Simulation summary

* Sr₄PdTi₃O₁₂ (No. 2): r2SCAN conduction-band density-of-states effective mass 1.2 m_0, effective density of states in the conduction band at 300 K 3.3e+19 per cm³, CB1–CB2 separation 0.34 eV, hole effective mass 3.7 m_0, mdh* 8.9 m_0, Nv at 300 K 6.7e+20 per cm³
* LaSe₂ (No. 14): r2SCAN+rVV10 conduction-band density-of-states effective mass 0.41 m_0, effective density of states in the conduction band at 300 K 6.7e+18 per cm³, CB1–CB2 separation 0.76 eV, hole effective mass 0.24 m_0, mdh* 1.9 m_0, Nv at 300 K 6.4e+19 per cm³
* RuC₄O₄F₆ (No. 2): r2SCAN+rVV10 conduction-band density-of-states effective mass 8.3 m_0, effective density of states in the conduction band at 300 K 6e+20 per cm³, E(next same-spin CB) − E(lowest CB) 0.07 eV, energy separation to the opposite-spin conduction band minimum 0.96 eV, mdh* 19 m_0, Nv at 300 K 2.1e+21 per cm³
* Bi₅CoFe₄O₁₅ (No. 1): r2SCAN+U conduction-band density-of-states effective mass 13 m_0, effective density of states in the conduction band at 300 K 1.2e+21 per cm³, E(next same-spin CB) − E(lowest CB) 0.01 eV, hole effective mass 1.7 m_0, mdh* 2.8 m_0, Nv at 300 K 1.2e+20 per cm³